First-principles data

formula, symmetry, system, method, remark, result
α-cristobalite SiO2(101) with 4.9 Si-H per nm², -, "etch step (*O)3SiH + HF(g) + H2O(g) → (*O)2SiHF + *OH + H2O(g) (HF breaking the Si-O back bond, with H2O as the proton's relay), 1.63 nm² cell", r2SCAN+rVV10, not checked against measurements, "combined adsorption energy E_ads of both molecules in the pre-reaction complex (negative if favourable) -0.84 eV; reaction energy ΔEr (free reactants → free products) 0.02 eV; ΔE_rxn (separated reactants → separated products, best site found) -0.42 eV; energy of the adsorbed products relative to the separated reactants -0.53 eV"
ordered Mg0.25Zn0.75Se, "P-43m, no. 215", "Pd_{Zn} center, ordered alloy", hybrid DFT (HSE06), -, emission bandwidth at 300 K for hole capture by a center of charge -1 0.28 eV
"Si(100)-(2×1), with one H on each dimer atom", -, "reaction Si-H* + Ge2H6 → Si-GeH3* + GeH4 (ligand exchange on a hydrogen-ended surface; GeH3 = germyl), 1.18 nm² cell", transition-state theory on HSE06-D3(BJ)//r2SCAN+rVV10 with a CCSD(T) cluster correction, not checked against measurements, log10 of the reaction rate per free site (s⁻¹) from the gas phase at 1 Torr and 100 °C -28.6; log10 of the reaction rate per free site (s⁻¹) from the gas phase at 1 Torr and 200 °C -22.2; log10 of the reaction rate per free site (s⁻¹) from the gas phase at 1 Torr and 300 °C -17.9; log10 of the reaction rate per free site (s⁻¹) from the gas phase at 1 Torr and 400 °C -14.9; lg(k/s⁻¹) for passage over the barrier from the adsorbed state at 100 °C -23.4; lg(k/s⁻¹) for passage over the barrier from the adsorbed state at 200 °C -15.7
amorphous In-Ga-Zn-O (In:Ga:Zn = 1:1:4), -, "O atom (bonded to 1 In, 1 Ga and 1 Zn; 3.12 Å from the defect) at interstitial H (charge -1; as H on metal; nearest metals Zn at 1.6 Å, Zn at 1.7 Å, Ga at 3.0 Å, Ga at 3.1 Å and Zn at 3.6 Å)", DFT (r2SCAN), such values missed their lab check; a learned potential made the glass; usually not the lowest form at this charge, ¹⁷O C_Q 5.20 MHz; electric field gradient asymmetry parameter 0.76